Simulation summary

[r²SCAN+rVV10] pristine tungsten (110) substrate, Se atom (bonded to 4 W of the surface) of reacted H2Se (split into Se (on W) and 2 × H (on W)), coverage = 0.88/nm2 (remark: other products may be lower): shortest bond length Se-W (to the surface) = 2.53 Å, longest bond length Se-W (to the surface) = 2.91 Å, height above the adsorbate-free surface's top heavy atom = 1.9 Å